| Crystal | Symmetry | Case | Functional | Remark | Diagonal element of the isotropic on-site force-constant matrix of Ir [eV/Å²] |
|---|---|---|---|---|---|
| 3C-SiC | F-43m | Ir on Si's site, charge +1 | DFT (PBEsol) | from a small supercell, whose images affect the defect strongly | 22.6 |